## NdPt$_2$(110)/α-W(110) interface
r2SCAN+rVV10 results
work of separation: 4.16 J/m²
shortest distance across: 2.48 Å
contact potential: -1.36 eV

## Fm-3m YB12(110) on Im-3m W(110)
r2SCAN+rVV10 results
work of separation: 5.20 J/m²
shortest distance across: 2.22 Å
contact potential: 0.243 eV

## gallium phosphide (111)B/calcium iodide (0001) interface
r2SCAN+rVV10 results
work of separation: 0.203 J/m²
shortest distance across: 2.99 Å
interface dipole: 0.925 eV

## YRh$_2$(100)/perovskite calcium stannate (100) interface
r2SCAN+rVV10 results
remark: this method failed a lab check: work of separation
work of separation: 2.82 J/m²